Calculated properties

## elementary step CH2C(CH2)NH* → CH2C(CH2)N* + H* at the Hf/N-terminated (100) surface of HfN
rev-vdW-DF2 results
remark: not checked against measurements
ΔrE for separately adsorbed species: 0.21 eV